When holes in SbF5 (space group C2/c) is calculated with HSE06 + SOC (remark: The holes are so heavy that they may hop rather than move in bands, which the calculation assumes), the 900 K Seebeck coefficient when doped to 1e+18 carriers per cubic centimeter is 879 μV/K, the 900 K Seebeck coefficient when doped to 1e+19 carriers per cubic centimeter is 681 μV/K, the 900 K Seebeck coefficient when doped to 1e+20 carriers per cubic centimeter is 482 μV/K and the 900 K Seebeck coefficient when doped to 1e+21 carriers per cubic centimeter is 282 μV/K. When holes in Sr4BiNTe (space group I4mm) is calculated with HSE06 + SOC, the 900 K Seebeck coefficient when doped to 1e+18 carriers per cubic centimeter is 550 μV/K, the 900 K Seebeck coefficient when doped to 1e+19 carriers per cubic centimeter is 376 μV/K, the 900 K Seebeck coefficient when doped to 1e+20 carriers per cubic centimeter is 200 μV/K and the 900 K Seebeck coefficient when doped to 1e+21 carriers per cubic centimeter is 68 μV/K. We ran r2SCAN + SOC on electrons in Ba2Pt3O8 (space group C2/m) (remark: The undoped crystal's own electrons and holes change the coefficient by 10 μV/K or more up to 10¹⁸ per cm³ at 900 K, and the second set's often at heavier doping and lower temperature too. Those values hang on the gap, and on giving electrons and holes the same relaxation time. r2SCAN usually makes a gap too narrow. HSE06 gives these bands a gap of 2.56 eV) and found that its 900 K Seebeck coefficient when doped to 1e+18 carriers per cubic centimeter is -333 μV/K, its 900 K Seebeck coefficient when doped to 1e+19 carriers per cubic centimeter is -580 μV/K, its 900 K Seebeck coefficient when doped to 1e+20 carriers per cubic centimeter is -390 μV/K and its 900 K Seebeck coefficient when doped to 1e+21 carriers per cubic centimeter is -190 μV/K. We ran HSE06 + SOC on electrons in Aurivillius-phase SrBi2Ta2O9 (space group Cmc21) and found that its 900 K Seebeck coefficient when doped to 1e+18 carriers per cubic centimeter is -626 μV/K, its 900 K Seebeck coefficient when doped to 1e+19 carriers per cubic centimeter is -429 μV/K, its 900 K Seebeck coefficient when doped to 1e+20 carriers per cubic centimeter is -238 μV/K and its 900 K Seebeck coefficient when doped to 1e+21 carriers per cubic centimeter is -91 μV/K. We ran r2SCAN + SOC on holes in BaAs3 (space group C2/m) (remark: The undoped crystal's own electrons and holes change the coefficient by 10 μV/K or more up to 10²⁰ per cm³ at 300 K, up to 10²⁰ at 600 K and up to 10²⁰ at 900 K, and the second set's often at heavier doping and lower temperature too. Those values, of which some even have their sign reversed, hang on the overlap, and on giving electrons and holes the same relaxation time. r2SCAN can close a real gap) and found that its 900 K Seebeck coefficient when doped to 1e+18 carriers per cubic centimeter is -14 μV/K, its 900 K Seebeck coefficient when doped to 1e+19 carriers per cubic centimeter is -11 μV/K, its 900 K Seebeck coefficient when doped to 1e+20 carriers per cubic centimeter is 16 μV/K and its 900 K Seebeck coefficient when doped to 1e+21 carriers per cubic centimeter is 31 μV/K. When holes in Tb2O2S (space group P-3m1) is calculated with r2SCAN + SOC, the 900 K Seebeck coefficient when doped to 1e+18 carriers per cubic centimeter is 729 μV/K, the 900 K Seebeck coefficient when doped to 1e+19 carriers per cubic centimeter is 531 μV/K, the 900 K Seebeck coefficient when doped to 1e+20 carriers per cubic centimeter is 334 μV/K and the 900 K Seebeck coefficient when doped to 1e+21 carriers per cubic centimeter is 150 μV/K. We ran HSE06 + SOC on holes in MgGa2SiN4 (space group I-42m) and found that its 900 K Seebeck coefficient when doped to 1e+18 carriers per cubic centimeter is 839 μV/K, its 900 K Seebeck coefficient when doped to 1e+19 carriers per cubic centimeter is 641 μV/K, its 900 K Seebeck coefficient when doped to 1e+20 carriers per cubic centimeter is 444 μV/K and its 900 K Seebeck coefficient when doped to 1e+21 carriers per cubic centimeter is 256 μV/K. We ran r2SCAN + SOC on electrons in ZrP2O6F2 (space group P-3m1) and found that its 900 K Seebeck coefficient when doped to 1e+18 carriers per cubic centimeter is -705 μV/K, its 900 K Seebeck coefficient when doped to 1e+19 carriers per cubic centimeter is -507 μV/K, its 900 K Seebeck coefficient when doped to 1e+20 carriers per cubic centimeter is -311 μV/K and its 900 K Seebeck coefficient when doped to 1e+21 carriers per cubic centimeter is -134 μV/K. We ran r2SCAN + SOC on electrons in La2ZrO5 (space group Pnma) and found that its 900 K Seebeck coefficient when doped to 1e+18 carriers per cubic centimeter is -765 μV/K, its 900 K Seebeck coefficient when doped to 1e+19 carriers per cubic centimeter is -566 μV/K, its 900 K Seebeck coefficient when doped to 1e+20 carriers per cubic centimeter is -368 μV/K and its 900 K Seebeck coefficient when doped to 1e+21 carriers per cubic centimeter is -167 μV/K. When electrons in Tl2Sr(SeO4)2 (space group R-3m) is calculated with HSE06 + SOC, the 900 K Seebeck coefficient when doped to 1e+18 carriers per cubic centimeter is -696 μV/K, the 900 K Seebeck coefficient when doped to 1e+19 carriers per cubic centimeter is -499 μV/K, the 900 K Seebeck coefficient when doped to 1e+20 carriers per cubic centimeter is -305 μV/K and the 900 K Seebeck coefficient when doped to 1e+21 carriers per cubic centimeter is -139 μV/K. We ran r2SCAN + SOC on electrons in Ca3ZnO4 (space group Cmmm) and found that its 900 K Seebeck coefficient when doped to 1e+18 carriers per cubic centimeter is -510 μV/K, its 900 K Seebeck coefficient when doped to 1e+19 carriers per cubic centimeter is -314 μV/K and its 900 K Seebeck coefficient when doped to 1e+20 carriers per cubic centimeter is -138 μV/K. When electrons in MgAlO(PO4) (space group P21/c) is calculated with r2SCAN + SOC, the 900 K Seebeck coefficient when doped to 1e+18 carriers per cubic centimeter is -547 μV/K, the 900 K Seebeck coefficient when doped to 1e+19 carriers per cubic centimeter is -350 μV/K and the 900 K Seebeck coefficient when doped to 1e+20 carriers per cubic centimeter is -166 μV/K. We ran r2SCAN + SOC on holes in Sb2S3 (space group C2/m) (remark: The undoped crystal's own electrons and holes change the coefficient by 10 μV/K or more up to 10¹⁸ per cm³ at 900 K, and the second set's often at heavier doping and lower temperature too. Those values hang on the gap, and on giving electrons and holes the same relaxation time. r2SCAN usually makes a gap too narrow. HSE06 gives these bands a gap of 1.69 eV) and found that its 900 K Seebeck coefficient when doped to 1e+18 carriers per cubic centimeter is 729 μV/K, its 900 K Seebeck coefficient when doped to 1e+19 carriers per cubic centimeter is 550 μV/K, its 900 K Seebeck coefficient when doped to 1e+20 carriers per cubic centimeter is 352 μV/K and its 900 K Seebeck coefficient when doped to 1e+21 carriers per cubic centimeter is 152 μV/K. When electrons in LiAlSe2 (space group Pna21) is calculated with HSE06 + SOC, the 900 K Seebeck coefficient when doped to 1e+18 carriers per cubic centimeter is -629 μV/K, the 900 K Seebeck coefficient when doped to 1e+19 carriers per cubic centimeter is -435 μV/K, the 900 K Seebeck coefficient when doped to 1e+20 carriers per cubic centimeter is -266 μV/K and the 900 K Seebeck coefficient when doped to 1e+21 carriers per cubic centimeter is -121 μV/K. When holes in BaCa2BiAs (space group P4mm) is calculated with r2SCAN + SOC, the 900 K Seebeck coefficient when doped to 1e+18 carriers per cubic centimeter is 707 μV/K, the 900 K Seebeck coefficient when doped to 1e+19 carriers per cubic centimeter is 515 μV/K, the 900 K Seebeck coefficient when doped to 1e+20 carriers per cubic centimeter is 319 μV/K and the 900 K Seebeck coefficient when doped to 1e+21 carriers per cubic centimeter is 135 μV/K. When holes in Ag5BiF8 (space group I-4m2) is calculated with HSE06 + SOC, the 900 K Seebeck coefficient when doped to 1e+18 carriers per cubic centimeter is 813 μV/K, the 900 K Seebeck coefficient when doped to 1e+19 carriers per cubic centimeter is 615 μV/K, the 900 K Seebeck coefficient when doped to 1e+20 carriers per cubic centimeter is 417 μV/K and the 900 K Seebeck coefficient when doped to 1e+21 carriers per cubic centimeter is 220 μV/K. We ran HSE06 + SOC on electrons in ZnTe (space group F-43m) and found that its 900 K Seebeck coefficient when doped to 1e+18 carriers per cubic centimeter is -418 μV/K, its 900 K Seebeck coefficient when doped to 1e+19 carriers per cubic centimeter is -246 μV/K and its 900 K Seebeck coefficient when doped to 1e+20 carriers per cubic centimeter is -178 μV/K. When holes in AgGaGeSe4 (space group I-4) is calculated with r2SCAN + SOC, the 900 K Seebeck coefficient when doped to 1e+18 carriers per cubic centimeter is 803 μV/K, the 900 K Seebeck coefficient when doped to 1e+19 carriers per cubic centimeter is 604 μV/K, the 900 K Seebeck coefficient when doped to 1e+20 carriers per cubic centimeter is 406 μV/K and the 900 K Seebeck coefficient when doped to 1e+21 carriers per cubic centimeter is 208 μV/K. We ran r2SCAN + SOC on electrons in RbSc(SO4)2 (space group P-3m1) and found that its 900 K Seebeck coefficient when doped to 1e+18 carriers per cubic centimeter is -727 μV/K, its 900 K Seebeck coefficient when doped to 1e+19 carriers per cubic centimeter is -529 μV/K, its 900 K Seebeck coefficient when doped to 1e+20 carriers per cubic centimeter is -334 μV/K and its 900 K Seebeck coefficient when doped to 1e+21 carriers per cubic centimeter is -164 μV/K. When holes in CuGaSe2 (space group P3m1) is calculated with r2SCAN + SOC (remark: The undoped crystal's own electrons and holes change the coefficient by 10 μV/K or more up to 10²⁰ per cm³ at 300 K, up to 10²¹ at 600 K and up to 10²¹ at 900 K, and the second set's often at heavier doping and lower temperature too. Those values, of which some even have their sign reversed, hang on the overlap, and on giving electrons and holes the same relaxation time. r2SCAN can close a real gap. HSE06 gives these bands no gap), the 900 K Seebeck coefficient when doped to 1e+18 carriers per cubic centimeter is -29 μV/K, the 900 K Seebeck coefficient when doped to 1e+19 carriers per cubic centimeter is -28 μV/K, the 900 K Seebeck coefficient when doped to 1e+20 carriers per cubic centimeter is -17 μV/K and the 900 K Seebeck coefficient when doped to 1e+21 carriers per cubic centimeter is 61 μV/K. We ran HSE06 + SOC on electrons in Li2ZnSn (space group Fm-3m) and found that its 900 K Seebeck coefficient when doped to 1e+18 carriers per cubic centimeter is 5 μV/K, its 900 K Seebeck coefficient when doped to 1e+19 carriers per cubic centimeter is 5 μV/K, its 900 K Seebeck coefficient when doped to 1e+20 carriers per cubic centimeter is 5 μV/K and its 900 K Seebeck coefficient when doped to 1e+21 carriers per cubic centimeter is 5 μV/K. When holes in TlAgSe (space group Pnma) is calculated with HSE06 + SOC, the 900 K Seebeck coefficient when doped to 1e+18 carriers per cubic centimeter is 563 μV/K, the 900 K Seebeck coefficient when doped to 1e+19 carriers per cubic centimeter is 510 μV/K, the 900 K Seebeck coefficient when doped to 1e+20 carriers per cubic centimeter is 317 μV/K and the 900 K Seebeck coefficient when doped to 1e+21 carriers per cubic centimeter is 145 μV/K. When holes in TiSi2O6 (space group C2/c) is calculated with HSE06 + SOC, the 900 K Seebeck coefficient when doped to 1e+18 carriers per cubic centimeter is 794 μV/K, the 900 K Seebeck coefficient when doped to 1e+19 carriers per cubic centimeter is 596 μV/K, the 900 K Seebeck coefficient when doped to 1e+20 carriers per cubic centimeter is 398 μV/K and the 900 K Seebeck coefficient when doped to 1e+21 carriers per cubic centimeter is 205 μV/K. When holes in double perovskite Ba2MgUO6 is calculated with HSE06 + SOC (remark: The holes are so heavy that they may hop rather than move in bands, which the calculation assumes), the 900 K Seebeck coefficient when doped to 1e+18 carriers per cubic centimeter is 854 μV/K, the 900 K Seebeck coefficient when doped to 1e+19 carriers per cubic centimeter is 656 μV/K, the 900 K Seebeck coefficient when doped to 1e+20 carriers per cubic centimeter is 457 μV/K and the 900 K Seebeck coefficient when doped to 1e+21 carriers per cubic centimeter is 256 μV/K. When holes in Ca2Sb2S5 (space group P21/c) is calculated with r2SCAN + SOC, the 900 K Seebeck coefficient when doped to 1e+18 carriers per cubic centimeter is 640 μV/K, the 900 K Seebeck coefficient when doped to 1e+19 carriers per cubic centimeter is 442 μV/K, the 900 K Seebeck coefficient when doped to 1e+20 carriers per cubic centimeter is 250 μV/K and the 900 K Seebeck coefficient when doped to 1e+21 carriers per cubic centimeter is 90 μV/K. We ran HSE06 + SOC on holes in CaSb2O4 (space group C2/m) and found that its 900 K Seebeck coefficient when doped to 1e+18 carriers per cubic centimeter is 698 μV/K, its 900 K Seebeck coefficient when doped to 1e+19 carriers per cubic centimeter is 500 μV/K, its 900 K Seebeck coefficient when doped to 1e+20 carriers per cubic centimeter is 305 μV/K and its 900 K Seebeck coefficient when doped to 1e+21 carriers per cubic centimeter is 135 μV/K. When electrons in WMoSe4 (space group P-3m1) is calculated with r2SCAN + SOC (remark: The undoped crystal's own electrons and holes change the coefficient by 10 μV/K or more up to 10¹⁸ per cm³ at 900 K, and the second set's often at heavier doping and lower temperature too. Those values hang on the gap, and on giving electrons and holes the same relaxation time. r2SCAN usually makes a gap too narrow. HSE06 gives these bands a gap of 1.31 eV), the 900 K Seebeck coefficient when doped to 1e+18 carriers per cubic centimeter is -448 μV/K, the 900 K Seebeck coefficient when doped to 1e+19 carriers per cubic centimeter is -534 μV/K, the 900 K Seebeck coefficient when doped to 1e+20 carriers per cubic centimeter is -342 μV/K and the 900 K Seebeck coefficient when doped to 1e+21 carriers per cubic centimeter is -158 μV/K. When electrons in SrLa3MgAlO8 (space group Amm2) is calculated with HSE06 + SOC, the 900 K Seebeck coefficient when doped to 1e+18 carriers per cubic centimeter is -555 μV/K, the 900 K Seebeck coefficient when doped to 1e+19 carriers per cubic centimeter is -358 μV/K and the 900 K Seebeck coefficient when doped to 1e+20 carriers per cubic centimeter is -173 μV/K. We ran HSE on holes in TlDyTe2 (space group R-3m) and found that its 900 K Seebeck coefficient when doped to 1e+18 carriers per cubic centimeter is 419 μV/K, its 900 K Seebeck coefficient when doped to 1e+19 carriers per cubic centimeter is 247 μV/K and its 900 K Seebeck coefficient when doped to 1e+20 carriers per cubic centimeter is 97 μV/K. We ran r2SCAN + SOC on electrons in Zn3InGaO6 (space group R3m) and found that its 900 K Seebeck coefficient when doped to 1e+18 carriers per cubic centimeter is -448 μV/K, its 900 K Seebeck coefficient when doped to 1e+19 carriers per cubic centimeter is -255 μV/K and its 900 K Seebeck coefficient when doped to 1e+20 carriers per cubic centimeter is -97 μV/K. When electrons in D024 HfPd3 (space group P63/mmc) is calculated with HSE06 + SOC, the 900 K Seebeck coefficient when doped to 1e+18 carriers per cubic centimeter is 6 μV/K, the 900 K Seebeck coefficient when doped to 1e+19 carriers per cubic centimeter is 6 μV/K, the 900 K Seebeck coefficient when doped to 1e+20 carriers per cubic centimeter is 6 μV/K and the 900 K Seebeck coefficient when doped to 1e+21 carriers per cubic centimeter is 7 μV/K. We ran r2SCAN + SOC on holes in SrGe6N8 (space group Imm2) and found that its 900 K Seebeck coefficient when doped to 1e+18 carriers per cubic centimeter is 784 μV/K, its 900 K Seebeck coefficient when doped to 1e+19 carriers per cubic centimeter is 586 μV/K, its 900 K Seebeck coefficient when doped to 1e+20 carriers per cubic centimeter is 388 μV/K and its 900 K Seebeck coefficient when doped to 1e+21 carriers per cubic centimeter is 190 μV/K.